First-principles data

Calculations on Nb6Ni7 mu phase(10-11) surface (film 8.2 angstroms in thickness) with GGA-PBEsol yield a work function Φ of 4.24 eV. With r2SCAN meta-GGA, we obtain for Ta2VC2(11-20) surface (R-3m, #166) (film 6.1 angstroms in thickness) a work function Φ of 3.58 eV. With HSE06 hybrid DFT, we obtain for SrPdSb(11-20) surface (P63/mmc, #194) (film 6.7 angstroms in thickness) a work function Φ of 3.65 eV. Calculations on ordered In0.5Ga0.5O(11-20) surface (R-3m, #166) (film 4.5 angstroms in thickness) with r2SCAN meta-GGA (remark: doubtful) yield a work function Φ of 4.31 eV. Calculations on RhPd5(0 1 0) surface (Cmmm, #65) (film 17.4 angstroms in thickness) with optB88-vdW yield a work function Φ of 5.11 eV. Calculations on a film, in (11-20) orientation, of YIr2O6 (around 10 Å in thickness, indices relative to the ordered structure's axes, outermost O exchanged for S) with MS-B86bl yield a work function Φ of 5.44 eV. Calculations on TaPt5(1 1 0) surface (C2/m, #12) (film 14.1 angstroms in thickness) with HSE06 hybrid DFT yield a work function Φ of 5.33 eV. With optB88-vdW, we obtain for Au3In2Bi2(1 1 0) surface (C2/m, #12) (film 8.1 angstroms in thickness) (remark: doubtful: the cells may differ in a second way, such as a distortion that only some of them made, so their differences needn't come from the stated change) a work function Φ of 4.23 eV. Calculations on Zr6N2O(0 0 1) surface (Pnnm, #58) (film 19.5 angstroms in thickness) with r2SCAN meta-GGA yield a work function Φ of 2.96 eV. Calculations on TaWMo4Al2(11-20) surface (R-3m, #166) (film 8.9 angstroms in thickness) with r2SCAN meta-GGA yield a work function Φ of 4.62 eV. With SG4, we obtain for ordered In0.5Ga0.5As(0 1 0) surface (Amm2, #38) (film 8.2 angstroms in thickness) a work function Φ of 4.34 eV. Calculations on the (110) surface of Ir3PtGa4 (P4/mmm) (8.2 Å film) with HISS yield a work function Φ of 5.08 eV. Calculations on Ni6In2N(1 1 1) surface (Fm-3m, #225) (film 13.0 angstroms in thickness) with N12 yield a work function Φ of 4.47 eV. Calculations on BaCu4As2(10-10) surface (R-3m, #166) (film 4.8 angstroms in thickness) with r2SCAN meta-GGA yield a work function Φ of 3.64 eV. With r2SCAN meta-GGA, we obtain for Sr4Ag(0 1 0) surface (Fdd2, #43) (film 7.5 angstroms in thickness) a work function Φ of 2.56 eV. Calculations on CoPS(0 1 0) surface (Pmn21, #31) (film 8.7 angstroms in thickness) with r2SCAN+rVV10 (remark: doubtful) yield a work function Φ of 5.24 eV. With HSEsol, we obtain for VRh8(1 1 0) surface (I4/mmm, #139) (film 11.3 angstroms in thickness) a work function Φ of 4.92 eV. With r2SCAN meta-GGA, we obtain for the (100) surface of Pd2Au3In8 (Cmmm) (9.2 Å film) a work function Φ of 4.13 eV. Calculations on RhSn2(1 0 1) surface (I4/mcm, #140) (film 8.5 angstroms in thickness) with GGA-PBEsol yield a work function Φ of 4.46 eV. Calculations on FePdSb4(0 1 0) surface (P21/c, #14) (film 12.7 angstroms in thickness) with r2SCAN meta-GGA (remark: doubtful: the cells may differ in a second way, such as a distortion that only some of them made, so their differences needn't come from the stated change) yield a work function Φ of 4.34 eV. With GGA-PBEsol, we obtain for Au5Zn2(0 0 1) surface (C2/c, #15) (film 7.3 angstroms in thickness) a work function Φ of 5.01 eV. Calculations on Na2ThAs2(10-11) surface (P-3m1, #164) (film 10.3 angstroms in thickness) with GGA-PBEsol yield a work function Φ of 4.43 eV. With GGA-PBEsol, we obtain for Ru4Rh3Ni(11-20) surface (P-6m2, #187) (film 6.7 angstroms in thickness) a work function Φ of 4.57 eV. Calculations on NiCu2Al(1 0 0) surface (I-4m2, #119) (film 5.4 angstroms in thickness) with r2SCAN meta-GGA yield a work function Φ of 4.56 eV.